| Compound | System | Functional | Remark | Ni–C distance in the transition state, breaking bond [angstrom] | Absolute value of the transition-state imaginary frequency, frozen slab [cm⁻¹] | net QTAIM charge on the adsorbate in the transition state [e] | ZPE(TS) − ZPE(reactant state) [eV] |
|---|---|---|---|---|---|---|---|
| Ni(CH$_2$CHCH$_2$)$_2$* → Ni(CH$_2$CHCH$_2$)* + CH$_2$CHCH$_2$* on CH$_3$-precovered (6.4 nm⁻²) Al/Ni-terminated NiAl(110) | lateral cell area: 0.94 nm² | rev-vdW-DF2 | the barrier may be far too high, as the path may not begin at the reactant's lowest pose; the layer rearranges into a higher form than its reference, and a lower one may exist | 2.72 | 126 | -0.90 | -0.04 |